Compound; Case; Functional; Remark; Result
freestanding HfO2 membrane with (111) faces and 5 cation layers, derived from the centrosymmetric Pbcn polymorph; indexed on a 4.9 × 5.7 × 5.2 Å cell, at -1.5% biaxial strain, bare; one-shot HSE06 on r2SCAN+rVV10 orbitals and geometries; "not checked against measurements; it may have no barrier to the lower form; only metastable"; "E_surf (mean of both faces, relative to the equally strained crystal) 1.54 J/m²; formation energy from unstrained monoclinic (P21/c) bulk 536.1 meV per cation"
a free-standing (001) film of 10 cation layers cut from rutile (P42/mnm) GeO2; 2×2 cell, with 4 HF taken up on each face per 78 Å² cell; r2SCAN+rVV10; not checked against measurements; "E_surf (mean of both faces, relative to the crystal and free HF at 0 K) 0.57 J/m²; energy relative to bulk rutile (P42/mnm) and isolated HF at 0 K 137.8 meV per cation; [E(slab + n HF) − E(bare slab) − n E(HF)]/n -2.413 eV"
unsupported 12-cation-layer Hf0.5Zr0.5O2 (201) slab cleaved from the antipolar Pbca phase; indexed on a 10.0 × 5.2 × 5.1 Å cell, Hf and Zr in alternate planes, bare; r2SCAN+rVV10; not checked against measurements; "E_surf (mean of both faces) 1.87 J/m²; ΔE vs. bulk monoclinic (P21/c) 384.4 meV per cation; energy of the parent bulk crystal relative to the bulk monoclinic (P21/c) phase 21.6 meV per cation; absolute difference in E_vac between the top and bottom surfaces 0.00 eV"
a free-standing (110) film of 8 cation layers cut from polar orthorhombic (Pca21) ZrO2; polar axis c, with 3 × (O replaced by 2 F) on each face per 37 Å² cell; one-shot HSE06 on r2SCAN+rVV10 orbitals and geometries; "not checked against measurements; it may have no barrier to the lower form; only metastable"; "E_surf (mean of both faces, relative to the crystal and free HF and H2O at 0 K) -0.98 J/m²; energy with respect to the bulk monoclinic (P21/c) phase and isolated HF and H2O molecules at 0 K -222.8 meV per cation"